First-principles data

[DD-PBE0 on HSE06 geometries] wurtzite AlN (P63mc), Y_Al-Ge_Al complex, charge 0, spin 1/2, about C1 symmetry, nucleus: N with 2 Al at 1.83 to 1.84 Å, 1 Ge at 1.91 Å and 1 Y at 2.19 Å, 1.91 Å from the atom with the most spin (remark: this charge is never the stable one; the sign means little, as η is near 1): ¹⁴N NQCC = -2.07 MHz